Calculated properties

Within PBE0-D3(BJ)//ωB97X-D3(BJ), the process e⁻ + Cr(CO)$_{4}$(OH$_{2}$) → Cr(CO)$_{4}$⁻ + H$_{2}$O (DEA, gas phase) (remark: not checked against measurements) is found to have a minimum energy thermochemically required for the reaction at 0 K of -0.79 eV.
Within HSE06 on r2SCAN geometries, an In atom (with a share of the trapped electrons; neighbours O at 2.13, 2.13, 2.21 and 2.27 Å; nearest metal In at 2.92 Å; 5.44 Å from the defect) at interstitial H (charge -1; as a hydroxyl; nearest metals In at 2.6 Å, In at 2.7 Å, In at 2.7 Å, In at 2.7 Å and In at 2.9 Å) in am-In$_{2}$O$_{3}$ (remark: such values missed their lab check, which had only other elements; a learned potential made the glass; it may ionize in a larger cell; metals trap two of the electrons, and in HSE06 such forms are almost never as stable as charge +1) is found to have a ¹¹⁵In C_Q of -174 MHz and a quadrupolar asymmetry parameter η$_{Q}$ of 0.52.
An ordered monolayer of the phosphonic acid C12H27O3P (R-PO(OH)2 → RPO3* + H2, R = dodecyl) on (111) face of bare copper (5.21 molecules per nm², 2 per cell) was studied in BEEF-vdW on rev-vdW-DF2 geometries (remark: not checked against measurements; the molecules pull a cation off the surface, and may etch it), where its ΔE$_{rxn}$ per molecule (vs uncoated surface + gas, negative if favourable) equals -0.61 eV.
Within PBEsol, a supported 5-atom In cluster on adsorbate-free C54-TiSi$_{2}$(001) (lowest form found, unreacted with the surface) (remark: the same calculation in r2SCAN+rVV10 missed its lab check; the thin slab distorts; the surface is metastable, as it has a lower form) is found to have an E$_{bind}$ per atom, free-atom reference (positive = stable) of 2.90 eV.
Within r2SCAN+rVV10, C incorporated on the Ge sublattice (C$_{Ge}$) in triclinic Ge$_{4}$SeS$_{3}$ in #2 (an ordered alloy, on the 2i site with 2 S + 1 Se neighbours at a mean 2.47 Å) is found to have a d$_{min}$(C–S), q = +2 of 1.69 Å, a displacement of C from the lattice site in charge state +2 of 1.14 Å, a d$_{min}$(C–S), q = +1 of 1.74 Å, a displacement of C from the lattice site in charge state +1 of 1.07 Å, a d$_{min}$(C–S), q = 0 of 1.74 Å and a displacement of C from the lattice site in charge state 0 of 1.13 Å.
A Ga atom (bonded to 4 O; 3.72 Å from the defect) at an O vacancy holding one H (charge +1; as H on metal; the missing O was bonded to 1 Ga and 2 Zn; nearest metals Ga at 1.8 Å, Zn at 2.1 Å, Zn at 2.8 Å, Zn at 3.2 Å and Zn at 3.3 Å) in a-InGaZnO (In:Ga:Zn = 1:1:4) was studied in HSE06 on r2SCAN geometries (remark: such values missed their lab check; a learned potential made the glass), where its ⁷¹Ga quadrupole coupling constant (C_Q) equals 20.6 MHz.
An O atom (bonded to 1 In and 3 Zn; 3.08 Å from the defect) at interstitial H (charge -1; as a hydroxyl; nearest metals Zn at 2.3 Å, Zn at 2.3 Å, Zn at 2.5 Å, Zn at 2.6 Å and Zn at 2.8 Å) in a-InGaZnO (In:Ga:Zn = 2:1:3) was studied in r2SCAN (remark: not checked against measurements; a learned potential made the glass; metals trap two of the electrons, and in HSE06 such forms are almost never as stable as charge +1; includes a lasting rearrangement of the glass; without the cell's charged background, about 0.2 eV higher per unit of positive charge; with the core hole its sign may differ), where its initial-state contribution to the O 1s binding energy shift from the average over O atoms in the defect-free film equals 0.31 eV and its defect-induced initial-state shift in the O 1s binding energy of the same atom equals -0.20 eV.
Within HSE06, Gd incorporated on the Al sublattice (Gd$_{Al}$) in cubic Al$_{8}$SbAs$_{7}$ in #216 (an ordered alloy, on the 16e site with 4 As neighbours at a mean 2.48 Å, with the pure elements as reservoirs) (remark: the guest's 4f shell is frozen; not checked against measurements) is found to have an E$_{form}$ (E$_{F}$ at midgap) of -0.42 eV, a favoured charge state with the Fermi energy at the middle of the band gap of 0.00 e and a formation energy E$_{f}$ of the defect with charge 0 for a Fermi level at the top of the valence band of -0.42 eV.
Within LAK on r2SCAN geometries, an O atom (bonded to 2 Ga and 1 Zn; 2.87 Å from the defect) at an O vacancy with one H 2.5 Å away (charge -1; as H on metal; the missing O was bonded to 2 Ga and 2 Zn; the metals nearest to the vacant site are Zn at 1.6 Å, Ga at 2.1 Å, Ga at 2.2 Å, Zn at 2.4 Å and Ga at 3.6 Å) in a-GaZnO (Ga:Zn = 2:1) (remark: such values missed their lab check; a learned potential made the glass; metals trap two of the electrons) is found to have an oxygen-17 quadrupolar coupling C_Q of 3.91 MHz.
Hf incorporated on the Si sublattice next to F at an interstitial site (Hf$_{Si}$–F$_{i}$) in α-quartz silica in #154 (net spin 0 μB at charge +1 and 1 μB at charge 0, in a metastable form at charge +1) was studied in HISS + one-dimensional multiphonon theory with HSE06 coupling (remark: the same atoms are lower as another defect; a lower electronic state was found; one vibration describes it poorly; from an extrapolated curve; other routes probably dominate; such values missed their lab check badly, and real capture can be far faster), where its electron trapping cross-section at 300 K, direct multiphonon mechanism, trap charge +1 before capture equals 3.4e-19 cm².
Within r2SCAN with a full core hole, an O atom (neighbours Zn at 1.85 Å (which has 3 O), In at 2.03 Å (4 O), In at 2.22 Å (6 O); 3.19 Å from the defect) at an O vacancy (charge +2; the missing O was bonded to 2 In and 1 Zn; nearest metals Zn at 2.0 Å, In at 2.0 Å, In at 2.6 Å, Ga at 3.1 Å and Ga at 3.2 Å) in a-InGaZnO$_{4}$ obtained at a quenching rate of 270 K ps⁻¹ (1 eV broadening, energy scale calibrated to ZnO's measured peak) (remark: such values missed their lab check; a learned potential made the glass) is found to have an oxygen K-edge XAS onset (0.25 Mb cross-section threshold) of 530.84 eV, a centroid energy of the O K-edge absorption spectrum between 528 and 548 eV of 538.43 eV, an O K-edge XANES peak energy (peak 1 of 3) of 533.9 eV, an O K-edge XAS peak position (peak 2 of 3) of 539.7 eV and an energy position of peak 3 of 3 in the O K-edge absorption spectrum of 543.6 eV.
Within HSE06 on r2SCAN geometries, the metal atom (of those within 4 Å) whose 1s level changes most at interstitial H (charge +1) in a-InGaZnO (In:Ga:Zn = 2:2:1) (remark: such values missed their lab check; a learned potential made the glass; some sites include a lasting rearrangement of the glass) is found to have a mean abs(C_Q) of ⁶⁷Zn for 11 sites with Zn as that atom of 24.8 MHz, a 11-site minimum of the magnitude of C_Q = eQV_zz/h for Zn-67 where the atom in question is Zn of 13.1 MHz, an unsigned ⁶⁷Zn QCC (C_Q), max. over 11 Zn sites of 34.9 MHz and a standard deviation (1σ) of the magnitude of the ⁶⁷Zn quadrupolar coupling constant C_Q over 11 Zn sites of 6.7 MHz.
Ar at an interstitial site (Ar$_{i}$) in orthorhombic dinickel silicide in #62 (another low site, Ar takes a site of Si and pushes that atom out, Ar next to 10 Ni and 1 Si, host Si/Ni displaced off the lattice sites, 0.21 Å from the nearest ideal Si site) was studied in r2SCAN (remark: not checked against measurements; the whole cell distorts with the interstitial, so it may depend much on the cell's size; the small cell strains the interstitial, raising its energy), where its energy relative to the lowest-energy r2SCAN site, with Ar beside 9 Ni and 1 Si neighbors and host Si/Ni displaced from lattice sites, ZPE excluded equals 0.03 eV.
An O atom (bonded to 4 In; 3.02 Å from the defect) at an O vacancy holding one H (charge +1; as H on metal; the missing O was bonded to 4 In and 1 Zn; nearest metals Zn at 2.1 Å, In at 2.3 Å, In at 2.3 Å, In at 2.5 Å and In at 2.7 Å) in a-InZnO (In:Zn = 2:1) was studied in r2SCAN (remark: not checked against measurements; a learned potential made the glass; without the cell's charged background, about 0.2 eV higher per unit of positive charge; with the core hole its sign may differ), where its initial-state contribution to the O 1s binding energy shift from the average over O atoms in the defect-free film equals 0.51 eV and its defect-induced initial-state shift in the O 1s binding energy of the same atom equals 0.08 eV.
The reaction O-H* + MgCp2 → O-Mg(C5H5)* + CpH (first ligand exchange) on hydroxylated anatase TiO$_{2}$(001) with 4.7 terminal OH/nm² (1.28 nm² cell) was studied in HSE06-D3(BJ)//r2SCAN+rVV10 (remark: r2SCAN+rVV10 missed its lab check on barriers; charge probably enters the slab's conduction band, so it's sensitive to the k-mesh and method), where its ΔE‡ measured from the infinitely separated reactants equals -0.52 eV and its reverse activation energy from the adsorbed products equals 0.65 eV.
Mo incorporated on the Al sublattice (Mo$_{Al}$) in α-alumina in #167 (charge 0, spin 3/2, about C3 symmetry, nucleus: Al with 6 O at 1.82 to 1.99 Å, 3.27 Å from the atom with the most spin, mean of 3 alike) was studied in PBEsol on HSE06 geometries, where its net unpaired spin inside the atomic Voronoi polyhedron equals 0.006 electrons.
hexagonal tungsten diselenide in #194 (2H polytype, in shear on (0001) along [2-1-10], other stresses relaxed) was studied in r2SCAN+rVV10, where its volumetric strain at a shear strain of 1.4% equals 0.0 %, its volumetric strain at a shear strain of 3.5% equals 0.3 %, its volumetric strain at a shear strain of 5.2% equals 0.6 %, its volumetric strain at a shear strain of 6.1% equals 0.8 %, its volumetric strain at a shear strain of 7% equals 1.1 % and its volumetric strain at a shear strain of 7.9% equals 1.2 %.
The band of the C-H stretch of CH3 bonded to N (the higher in wavenumber of 2 such; one mode per cell) at the reacting site after the step SiMe3(NMe2) → SiMe3* + NMe2* on Mo(110) with O occupying threefold hollows at half-monolayer coverage, (2×1) (1.1 nm² cell) was studied in r2SCAN+rVV10 (remark: such values missed their lab check in r2SCAN+rVV10; the product may have lower forms), where its harmonic normal-mode frequency equals 2995 cm-1, its anharmonic frequency (Morse estimate) equals 2836 cm-1 and its harmonic freq. (deuterated, H → D) equals 2186 cm-1.
Within HSE06, P vacancy near the pseudomorphic In$_{0.5}$Ga$_{0.5}$P/GaAs(001) interface (3.5 Å into the In0.5Ga0.5P from interface 1, at a site bonded to 2 Ga + 2 In) (remark: one site in one model; this method missed its lab check) is found to have an isotropic 69Ga hyperfine splitting constant of the atom bearing the most spin density, in the 0 charge state of 2027.2 MHz.
Within r2SCAN+rVV10, the reaction SiH3(NiPr2) → SiH3* + NiPr2* (dissociative adsorption) on TiN(100) surface, no adsorbates or surface termination groups (1.16 nm² cell) (remark: its electronic state is in doubt) is found to have a Bader charge on the reacting Ti atom in the transition state of 1.98 e, a Bader charge on the reacting Si atom in the transition state of 2.86 e and a Bader charge on the reacting N atom in the transition state of -1.16 e.
Within DD-r2SCAN, Cu incorporated on the Zr sublattice (Cu$_{Zr}$) in m-zirconia (net spin 1 μB at charge -2 and 0 μB at charge -3) (remark: such values missed their lab check) is found to have an E(q = -2, R$_{eq}$ of q = -3) − E(q = -2, R$_{eq}$ of q = -2) of 1.12 eV, a mean number of phonons emitted (Huang–Rhys factor) on relaxing in charge state -2 from the charge -3 geometry of 24, a ħω_eff, charge state q = -2, along the -2/-3 configuration coordinate of 40 meV, an E(q = -3, R$_{eq}$ of q = -2) − E(q = -3, R$_{eq}$ of q = -3) of 1.09 eV, a mean number of phonons emitted (Huang–Rhys factor) on relaxing in charge state -3 from the charge -2 geometry of 26 and a ħω_eff, charge state q = -3, along the -2/-3 configuration coordinate of 35 meV.
Ti incorporated on the Hf sublattice (Ti$_{Hf}$) in orthorhombic hafnium oxide in #29 (charge +1, spin 1/2, about C1 symmetry, nucleus: Hf with 7 O at 2.03 to 2.26 Å, 2.26 Å from the atom with the most spin) was studied in HSE06 (remark: hardly checked against measurements for such a metal; a lower, rearranged state exists; the electron may be partly the host's own; the isotropic part lacks core polarization), where its principal component of A(¹⁷⁷Hf) with the smallest absolute value equals -7.76 MHz, its principal component of A(¹⁷⁷Hf) with the second-largest magnitude equals -8.68 MHz and its ¹⁷⁷Hf HFC principal value A$_{ii}$ (greatest in magnitude) equals -9.06 MHz.
An O atom (bonded to 4 Zn; 3.32 Å from the defect) at an O vacancy holding one H (charge +1; as H on metal; the missing O was bonded to 4 Zn; nearest metals Zn at 1.9 Å, Zn at 2.0 Å, Zn at 2.1 Å, Zn at 2.7 Å and Zn at 3.4 Å) in a-InZnO (In:Zn = 1:3) was studied in HSE06 on r2SCAN geometries (remark: such values missed their lab check; a learned potential made the glass), where its oxygen-17 quadrupolar coupling C_Q equals -2.37 MHz.
Within HSE06, Si on Al's site near the interface of amorphous Al2O3 on amorphous SiO2 (4.9 Å into the amorphous Al2O3 from interface 2, at a site bonded to 5 O) (remark: one site in one model; shallow levels aren't counted; includes a wider rearrangement of the stack) is found to have a stable charge state at the VBM of amorphous Al$_{2}$O$_{3}$ of 3 e and a stable charge state with the Fermi level at the conduction band minimum of a-Al$_{2}$O$_{3}$ of -1 e.